DFT results

1. reaction HfCp(NH)Cl* → Hf(NH)Cl* + (Cp)* on Hf/N-terminated HfN(100): optB88-vdW//rev-vdW-DF2 (remark: this method puts whole depositions too far uphill) energy of reaction with all species adsorbed separately 0.36 eV
2. the reaction Ir(C2H4)2(acac)* → Ir(C2H4)2* + acac* on Ir(100), acac: acetylacetonate: rev-vdW-DF2 (remark: this method puts whole depositions too far uphill; a bond is so stretched that an adsorbate may be little more than its pieces) energy of reaction with all species adsorbed separately -1.17 eV
3. Si<sub>0.5</sub>Ge<sub>0.5</sub>(100)-(2×1), with one F on each dimer atom, etch step F(g) → F (on its neighbour Si), with none of the surface's bonds parted, though Ge-Si is stretched to 3.0 Å (the first reaction of F• near the Si-Si back bond of (*GeF)(*Si)2SiF), near the site: one Si atom starts bonded to Si at 2.35, Ge at 2.39, Ge at 2.40, Ge at 2.40 Å, 1.22 nm² cell: r2SCAN+rVV10 (remark: not checked against measurements; its electronic state is in doubt; one random arrangement of the alloy) reaction energy from the separated reactants to the product -3.61 eV
4. elementary step CCF<sub>3</sub>* + * → CCF<sub>2</sub>* + F* on Rh(100): optB88-vdW//rev-vdW-DF2 (remark: not checked against measurements) energy of reaction with all species adsorbed separately 0.05 eV
5. reaction Ti(CH3)2(Cp)* → Ti(CH3)2* + (Cp)* on Si-terminated TiSi(210) (axes b < c < a): RPBE//rev-vdW-DF2 (remark: this method puts whole depositions too far uphill) energy of reaction with all species adsorbed separately 0.33 eV
6. otherwise clean Ge (001)-2×1 surface with −3.0% in-plane lattice strain, reaction SiH3* → SiH2* + H* (decomposition of an adsorbed fragment; the group's H moves to a surface Ge atom that is three or more bonds from its site, and its Si atom bonds to a surface Ge atom that is two bonds from its site) at the two atoms of one dimer (Ge-SiH3 and Ge-H), 2.41 nm² cell: RPBE//r2SCAN+rVV10 (remark: not checked against measurements; a state with two lone dangling bonds may have a lower, spin-polarized form) reaction energy, E(products) − E(reactants) 0.61 eV
7. otherwise clean InP(110) surface, reaction Al(CH3)2* → AlCH3* + CH3* (decomposition of an adsorbed fragment; the group's CH3 moves to a surface In atom that is bonded to its site, and its Al atom bonds to a surface P atom that is two bonds from its site) at two bonded surface atoms (In-CH3 and P-Al(CH3)2), 1.47 nm² cell: RPBE//r2SCAN+rVV10 (remark: not checked against measurements; the initial surface has a lower form; the surface rearranged as it relaxed) reaction energy, E(products) − E(reactants) 0.34 eV
8. Al<sub>3</sub>O<sub>3</sub>N glass, reaction Al-O + H2 → Al-H + H-O of one molecule with one Al-O bond, at one 1.76 Å bond picked as typical, with the attacked Al bonded to 2 O and 2 N, and the leaving O to 3 Al at angles of 93° and 137° to the bond: rev-vdW-DF2 on r2SCAN+rVV10 geometries (remark: the same calculation in r2SCAN+rVV10 missed its lab check on reaction energies; a learned potential made the glass; other bonds change too; the search is unsure in glasses with a metal; the attacked bond doesn't fully break) product-state energy with the free molecule plus empty glass as the zero of energy (negative = more stable) 2.14 eV
9. otherwise H-covered diamond(110), reaction CH3* → CH2* + H* (decomposition of an adsorbed fragment; the group's H moves to a surface C atom that is bonded to its site) at two bonded surface atoms (C-CH3 and bare C), 1.07 nm² cell: rev-vdW-DF2//r2SCAN+rVV10 (remark: not checked against measurements) energy of reaction 0.00 eV
10. hydroxylated hexagonal La<sub>2</sub>O<sub>3</sub>(0001) (10.0 OH nm⁻²), reaction O-H* + O-Zr(C5H5)(NMe2)2* → (O)2Zr(C5H5)(NMe2)* + HNMe2 (later ligand exchange; following O-H* + ZrCp(NMe2)3 → O-Zr(C5H5)(NMe2)2* + HNMe2; the grafted Zr is bonded to one O and one OH of the surface), 1.20 nm² cell: HSE06-D3(BJ)//r2SCAN+rVV10 (remark: not checked against measurements; may be largely strain; other bonds change too) energy of reaction to the separated products 0.45 eV, surface reaction energy excluding product desorption -0.21 eV, E<sub>des</sub> (product) 0.65 eV
11. the reaction Al(CH3)Cl* → Al(CH3)* + Cl* on Al/Cu-terminated θ-CuAl2(101): optB88-vdW//rev-vdW-DF2 (remark: this method puts whole depositions too far uphill) energy of reaction with all species adsorbed separately 0.09 eV
12. a-SiO<sub>2</sub> with 4.1 OH/nm², etch step (*O)2Si(OH)2 + H2O(g) → (*O)Si(OH)3 + *OH (H2O breaking the Si-O back bond), at a site where one Si atom starts bonded to O at 1.60, O at 1.63, O at 1.64, O at 1.64 Å, 1.45 nm² cell: ωB97M-V//r2SCAN+rVV10 (remark: not checked against measurements; one patch of a glass that a learned potential made; one site of one small amorphous model; the surface is metastable, as it has a lower form) reaction energy from the separated reactants to the product -0.28 eV, energy of reaction at the most stable site found, referenced to the separated reactants -0.44 eV